Calculations on the band of the symmetric C-H stretch of CH3 bonded to C (mixed with the antisymmetric C-H stretch of CH3 bonded to N; one mode per cell) at the reacting site after the step O-H* + (O)2Hf(NEtMe)2* → (O)3Hf(NEtMe)* + HNEtMe (earlier: Hf(NEtMe)4 binds at O-H and loses NEtMe as HNEtMe, then the grafted group loses NEtMe as HNEtMe to another O-H) on amorphous SiO2 with 4.1 OH/nm² (1.5 nm² surface cell) with r²SCAN+rVV10 (remark: one small patch, and a learned potential made the glass; the product may have lower forms) yield a mean length of the stretching bonds of 1.092 Å, a Cartesian force constant between the bond's two atoms (along the bond) of 30.0 eV/Å² and a share of the named motion in the band of 78 %.
With rev-vdW-DF2, we obtain for the band of the Si-N stretch of NH bonded to Hf and Si (one mode per cell) at the reacting site after the step N-H* + Hf(NMe2)4 → N-Hf(NMe2)3* + HNMe2 on amorphous Si3N4 with 4.3 NH2/nm² and 4.3 NH/nm² (1.2 nm² surface cell) (remark: one small patch, and a learned potential made the glass; the product may have lower forms) a mean length of the stretching bonds of 1.721 Å.
With rev-vdW-DF2, we obtain for the band of the Si-Cl stretch of Cl bonded to Si (one mode per cell) at the reacting site before the step Cl* + H* → HCl(g) (with both atoms from the first of two neighbouring top atoms that aren't dimerised (SiH-Cl and GeH-H); each site atom also has an outer H) on otherwise H-passivated Si(001)-(2×1) surface (2.4 nm² surface cell) a mean length of the stretching bonds of 2.091 Å.
Calculations on the band of the symmetric Hf-O stretch of OH bonded to two Hf (mixed with the antisymmetric Hf-O stretch of O bonded to four Hf; one mode per cell) at the reacting site after the step O-HfCl3* + H2O → O-HfCl2(OH)* + HCl (earlier: HfCl4 binds at O-H and loses Cl as HCl) on hydroxylated monoclinic HfO2(-111), with 2.3 terminal OH and 2.3 bridging OH per nm² (1.3 nm² cell) with rev-vdW-DF2 (remark: the product may have lower forms) yield a mean length of the stretching bonds of 2.107 Å.
Calculations on the band of the antisymmetric C-H stretch of CH2 bonded to C and Ru (2 modes per cell) at the reacting site after the step Ru(dmbd)(CO)3 → Ru(dmbd)(CO)2* + CO* (dmbd = 2,3-dimethylbutadiene) on bare Mo(110) (1.1 nm² cell) with r²SCAN+rVV10 (remark: the product may have lower forms) yield a mean length of the stretching bonds of 1.085 Å and a Cartesian force constant between the bond's two atoms (along the bond) of 32.2 eV/Å².
Calculations on the band of the symmetric W-F stretch of F bonded to W (one mode per cell) at the reacting site before the step WF4* → WF3* + F* (earlier: WF6 dissociates at its bond to F, then the fragment gives F to the face) on uncovered (0001) face of ruthenium (1.0 nm² surface cell) with rev-vdW-DF2 yield a mean length of the stretching bonds of 1.858 Å.
With r²SCAN+rVV10, we obtain for the band of the Hf-O stretch of O bonded to Ga and Hf (mixed with the Ga-O stretch of O bonded to Ga and Hf; one mode per cell) at the reacting site after the step O-H* + HfCl4 → O-HfCl3* + HCl on amorphous InGaZnO4 with 6.9 OH/nm² (1.2 nm² surface cell) (remark: one small patch, and a learned potential made the glass; the product may have lower forms) a mean length of the stretching bonds of 1.867 Å, a Cartesian force constant between the bond's two atoms (along the bond) of 29.1 eV/Å² and a share of the named motion in the band of 55 %.